Calculated properties

When the etch step (*Si)(*SiH)SiF2 + HF(g) + H2O(g) → (*SiH)SiF3 + *SiH + H2O(g) (HF breaking the Si-Si back bond, with H2O as the proton's relay; once the site has reacted with 1 HF) on H-Si(110) surface with each top Si atom singly terminated (1.25 nm² cell) is calculated with transition-state theory on RPBE//r2SCAN+rVV10 (remark: r2SCAN+rVV10 missed its lab check on barriers), the log base 10 of the per-second reaction rate constant of the adsorbed species at 25 °C is -6.1, the log base 10 of the per-second reaction rate constant of the adsorbed species at 250 °C is 0.9 and the log base 10 of the per-second reaction rate constant of the adsorbed species at 600 °C is 4.5.